HSE06 run on Ba3CoN3 (#176) finished: calculated bandgap = 0.3 eV
an optimally tuned hybrid with spin-orbit coupling run on Cs3CuSiTe3Se (#8) finished: calculated bandgap = 2.8 eV
r2SCAN run on CrSi12As6 (R-3), no spin finished: calculated bandgap = 0.0 eV
PBE0 run on Cd3Zn17O20 (Pmm2) finished: calculated bandgap = 2.5 eV
HSE06 run on Ba6Gd2W3O18 (#148) finished: calculated bandgap = 4.1 eV
r2SCAN run on Ru2B (#194) finished: calculated bandgap = 0.0 eV
HSE06 run on Na4CoGa3O8 (#166) finished: calculated bandgap = 4.2 eV
DD-RSH-CAM with spin-orbit coupling run on CuAu-ordered CuAlS2 finished: calculated bandgap = 3.5 eV; vs expt.: CuAlS2 (chalcopyrite, I-42d): band gap = 3.49 eV
evGW0 run on Li3Al4AsS6 (#146) finished: calculated bandgap = 5.3 eV
PBEsol run on BaPo (Fm-3m) finished: calculated bandgap = 1.3 eV
HSE06 run on NdOF (#216) (remark: 4f levels left out) finished: calculated bandgap = 6.9 eV
r²SCAN+rVV10 run on TlTbTe2 (#166) (remark: 4f levels left out) finished: calculated bandgap = 0.8 eV
HSE06 run on Ac2CuSbSe5 (#62) finished: calculated bandgap = 1.4 eV
HSE06 with spin-orbit coupling run on TeSe3 (P3121) finished: calculated bandgap = 1.5 eV
r2SCAN run on LiNbO3-type NiTiO3 finished: calculated bandgap = 2.2 eV
HSE06 run on NaGe3O (R-3m) finished: calculated bandgap = 0.6 eV
HSE06 run on CuZr2N3 (#166) finished: calculated bandgap = 2.4 eV
r²SCANh run on BaTiOF4 (C2) finished: calculated bandgap = 5.6 eV
r2SCAN run on LiAlSi7As2 (P63mc) finished: calculated bandgap = 0.1 eV
HSE06 run on Mo19S32 (#160) finished: calculated bandgap = 0.1 eV
HSE06 run on MgNb6O16 (#8) finished: calculated bandgap = 3.8 eV
r2SCAN run on Os2IrB6 (#59) finished: calculated bandgap = 0.0 eV
HSE06 run on TiTaSbO6 (#5) finished: calculated bandgap = 3.7 eV
HSE06 run on V2Os7C (#194) finished: calculated bandgap = 0.0 eV
r2SCAN run on HfTaIr6B8 (#174) finished: calculated bandgap = 0.0 eV
HSE06 run on Na2InGaSn4 (#4) finished: calculated bandgap = 0.3 eV
optB86b-vdW run on Na4AuO (#63) finished: calculated bandgap = 0.0 eV
r²SCANh run on Hg5Zn7S12 (#82) finished: calculated bandgap = 1.8 eV
HSE06 run on AcNbO4 (#88) finished: calculated bandgap = 6.0 eV
DD-r²SCANH with spin-orbit coupling run on SrWO4 (#14) finished: calculated bandgap = 8.0 eV
HSE06 run on HgCdAsBr (#26) finished: calculated bandgap = 2.0 eV
HSE06 run on PrZn3P3 (#194) (remark: 4f levels left out) finished: calculated bandgap = 0.5 eV